Computed values

Formula, Space group, Method, Formation energy per atom [eV per atom]
Cu2CoGaSe4, I-42m, MACE-MPA-0 (machine-learned potential), -0.31